Computed values

* amorphous 2:1:1 indium-gallium-zinc oxide, Zn atom (bonded to 6 O; 3.61 Å from the defect) at an O vacancy (charge 0; the missing O was bonded to 1 In and 2 Ga; nearest metals Ga at 1.1 Å, Ga at 1.7 Å, In at 2.6 Å, In at 3.0 Å and Zn at 3.3 Å): r2SCAN (remark: not checked against measurements; a learned potential made the glass; with the core hole its sign may differ) initial-state Zn 1s core-level shift (CLS) from the mean Zn binding energy in the defect-free film -0.26 eV, ΔEB(Zn 1s, initial state) with respect to the same site in the defect-free cell 0.12 eV
* amorphous In-Ga-Zn oxide (In:Ga:Zn = 1:2:1), O atom (bonded to 1 In, 1 Ga and 1 Zn; 2.90 Å from the defect) at an O vacancy (charge 0; the missing O was bonded to 1 In and 2 Ga; nearest metals Ga at 1.5 Å, Ga at 1.6 Å, In at 2.3 Å, Zn at 2.9 Å and Zn at 2.9 Å): r2SCAN (remark: such values missed their lab check; a learned potential made the glass) ¹⁷O quadrupolar coupling constant C_Q 3.29 MHz, electric field gradient asymmetry parameter 0.15
* CH2N(CH)CH2CH2N adsorbed on the Co/Si-terminated CoSi2(110) surface: r²SCAN+rVV10//rev-vdW-DF2 (remark: the same calculation in rev-vdW-DF2 missed its lab check) formation energy (gas-phase references: CH4, NH3, H2) 4.03 eV
* unmodified aluminum (111), ordered monolayer of the carboxylic acid C7H5F9O2 (R-COOH → RCOO* + ½ H2, R = 1H,1H,2H,2H-perfluorohexyl), Γ = 3.63 molecules nm⁻², 1/cell: rev-vdW-DF2 (remark: this kind of calculation missed its lab check) height of the monolayer's topmost atom above that of the uncoated surface, excluding hydrogen atoms 10.1 Å
* α-cristobalite SiO2(101) with 4.9 single silanols per nm², reaction O-Ni(iPr-amd)* + N2H4 → O-Ni(NHNH2)* + HiPr-amd (co-reactant's ligand exchange; following O-H* + Ni(iPr-amd)2 → O-Ni(iPr-amd)* + HiPr-amd; the grafted Ni is bonded to one O and one OH of the surface; iPr-amd = N,N'-diisopropylacetamidinato), 1.63 nm² cell: ωB97M-V//r²SCAN+rVV10 (remark: r2SCAN+rVV10 missed its lab check on barriers; a higher saddle may lie on the way; a spin crossing wasn't calculated; the reference surface isn't in its lowest form; the reference surface relaxed to a lower form; the surface rearranged as it relaxed) energy barrier measured from the adsorbed state 1.14 eV, ETS relative to separated reactants 0.03 eV, reverse barrier from the adsorbed products 0.16 eV
* hexagonal HfB2 (space group P6/mmm, hexagonal), Nb at the Hf position (Nb_Hf), Δμi ≤ 0 and vacancy E_f ≥ 0 as the only bounds on the rich limits, no limits from other compounds: RPBE on r²SCAN geometries (remark: not checked against measurements; may not be converged with the cell's size) solution energy of Nb under Hf-rich conditions, relative to bulk Nb 0.76 eV, solution energy of Nb under B-rich conditions, relative to bulk Nb -2.17 eV
* the reaction HCHO* → HCO* + H* on Ir(111) precovered with 7.8 Cl per nm², 1.03 nm² cell: RPBE//rev-vdW-DF2 (remark: not checked against measurements; the layer rearranges into a higher form than its reference, and a lower one may exist; an adsorbed state may be short-lived; the search may have missed a lower arrangement of the layer) reaction energy with each species adsorbed separately -0.31 eV
* peroxyacetic acid oxidation of the Ge-Ge bond in GeH(GeH3)(SiH3)-GeH3, a cluster model of SiGe, in water, etchant conc. 1 M, single-step oxidation, 3 added explicit H₂O: r²SCAN-D4/SMD//B3LYP-D4 (remark: this method missed its lab check) GTS − G_reactants (separated reactants) for making 2 Ge-O bonds, breaking Ge-Ge and O-O and transferring H, at 25 °C 92.1 kJ/mol
* orthorhombic Pca2_1 ZrO2 with La and Sc on 3.12% and 3.12% of the cation sites and compensating V_O on 1.56% of the O sites, zero external stress, random alloy modelled by one Zr30LaScO63 SQS: LDA (remark: not checked against measurements) mean optical dielectric constant 5.46
* reaction Rh(EtCp)(chd)* → Rh(cyclo[CH2CHCHCHCHCH])(EtCp)* + H* on Rh(211) precovered with 7.3 CO per nm², 1.78 nm² cell, chd: 1,3-cyclohexadiene: RPBE//rev-vdW-DF2 (remark: the barrier may be far too high, as the path may not begin at the reactant's lowest pose; the barrier may be too low, as DFT didn't follow the whole path; it binds differently on the clean surface) transition-state destabilisation relative to the clean surface, both energies referenced to the gas (positive = less stable) 2.97 eV
* elementary step CH3CH2CH2CH3* → CH3CH2CH2CH2* + H* on the Al/Cu-terminated θ-CuAl2(101) surface: rev-vdW-DF2 carbon-hydrogen distance in the activated complex (bond being broken) 1.64 Å, ν‡ (magnitude of the imaginary frequency, fixed slab) 918 cm^-1, Q_ads^TS (Bader, net) -0.57 e, ΔE_ZPE‡ for the forward reaction -0.17 eV
* amorphous Ga-Zn mixed oxide with a molar Ga-to-Zn ratio of 1:1, O atom (neighbours Ga at 1.82 Å (which has 4 O), Ga at 1.90 Å (3 O), Zn at 1.96 Å (4 O); 3.5 Å from the defect) at an O vacancy (charge 0; the missing O was bonded to 3 Ga; nearest metals Ga at 1.5 Å, Ga at 1.9 Å, Ga at 2.1 Å, Zn at 3.2 Å and Zn at 3.6 Å), smeared by 1 eV, energy axis anchored to the peak position measured for ZnO: r²SCAN with a full core hole (remark: such values missed their lab check; a learned potential made the glass; includes a lasting rearrangement of the glass) oxygen K-edge XAS onset (0.25 Mb cross-section threshold) 532.32 eV, centroid energy of the O K-edge absorption spectrum between 528 and 548 eV 538.67 eV, O K-edge XAS peak position (only peak) 537.3 eV
* tetragonal P4mm PbTiO3(001) ferroelectric capacitor with Pt(001) electrodes under short-circuit boundary conditions, 17 cation planes thick, ending in TiO2, fcc Pt strained to fit the film, abrupt single-domain model, with Al in place of all the outermost cations at its top interface, polarized toward the top interface, reached by spontaneous reversal from the opposite polarity, planes counted from the interface that the polarization points away from: r²SCAN+rVV10 (remark: not checked against measurements) cation ⟨q_Bader⟩ in cation layer 1 2.23 e, cation ⟨q_Bader⟩ in cation layer 2 1.44 e, cation ⟨q_Bader⟩ in cation layer 3 2.30 e, cation ⟨q_Bader⟩ in cation layer 4 1.43 e, cation ⟨q_Bader⟩ in cation layer 5 2.30 e, cation ⟨q_Bader⟩ in cation layer 6 1.43 e
* rock-salt MgO, vacancy–Na defect pair (V_Mg–Na_Mg), charge +1, spin 2, about C2v symmetry, nucleus: Mg with 6 O at 2.00 to 2.23 Å, 4.7 Å from the atom with the most spin, mean of 2 alike: r²SCAN on HSE06 geometries (remark: the isotropic part lacks core polarization) ²⁵Mg isotropic hyperfine coupling constant 1.12 MHz, b(²⁵Mg) = (A∥ − a)/2 -0.16 MHz
* Ge on Si's site near the interface of HfO2/SiO2 on Si(001), 1.2 Å into the amorphous SiO2 from interface 2, the first interface of SiO2 with HfO2, at a site bonded to 4 O: HISS (remark: one site in one model; includes a wider rearrangement of the stack; the same calculation in HSE06 missed its lab check) U_eff (q = -1) -1.63 eV
* amorphous Ga-Zn mixed oxide with a molar Ga-to-Zn ratio of 5:1, Ga atom (neighbours O at 1.81, 1.82 and 1.84 Å; H at 1.59 Å; nearest metal Ga at 3.04 Å; 1.59 Å from the defect) at an O vacancy holding two H (charge 0; as two H on metals; the missing O was bonded to 3 Ga; nearest metals Ga at 1.7 Å, Ga at 1.9 Å, Ga at 2.0 Å, Ga at 3.2 Å and Zn at 3.2 Å): LAK on r²SCAN geometries (remark: such values missed their lab check; a learned potential made the glass; includes a lasting rearrangement of the glass) ⁷¹Ga C_Q 13.0 MHz, electric field gradient asymmetry parameter 0.79